Simulation summary

- ordered Cd<sub>0.8</sub>Zn<sub>0.2</sub>S<sub>0.2</sub>Te<sub>0.8</sub> (space group Cm): r2SCANh calculated band-gap energy 1.58 eV
- NaPbHfNbO6 (space group F-43m): GW (G0W0 from PBE) calculated band-gap energy 3.49 eV
- Ni<sub>12</sub>AlAgCu<sub>2</sub> (space group P-1): HSE12 calculated band-gap energy 0.00 eV
- Pb<sub>2</sub>SnZr<sub>3</sub>O<sub>9</sub> (space group P4/mmm), at the lattice parameters of Pb<sub>2</sub>SnTi<sub>3</sub>O<sub>9</sub>: PBEsol calculated band-gap energy 1.94 eV